{"formula": "the aqueous equilibrium [Ni(H2O)6]²⁺ + C6H18N4 ⇌ [Ni(C6H18N4)(H2O)2]²⁺ + 4 H2O", "case": "ligand, in any protonation state: triethylenetetramine", "xc": "ωB97M-V/SMD//B3LYP-D4 with 12 explicit outer waters", "remark": "this method missed its lab check; the method's mean absolute error on like measurements is 2.5 log units", "lg K for complex formation at 25 °C": 21.0, "standard Gibbs free energy change for the reaction at 25 °C [kJ mol⁻¹]": -119.9}